Computed values

Calculations on MoWSi3C5 [Cm, No. 8] with OFR2 (remark: doubtful: it includes the strain energy of another functional's geometry) yield an energy of mixing from W2Si3C5 and Mo2Si3C5 in the Imm2 structure of 0.304 meV/atom.